## YAuO2 (space group P63/mmc)
PBEsol results
lowest optical phonon frequency at Γ (imaginary shown as negative): 23.70 cm^-1
average high-frequency dielectric constant: 5.694
static refractive index n(0) averaged over directions: 2.386
birefringence Δn (n_e − n_o): -0.136

## BaFeRhO6 (space group P312)
LDA results
lowest optical phonon frequency at Γ (imaginary shown as negative): 82.68 cm^-1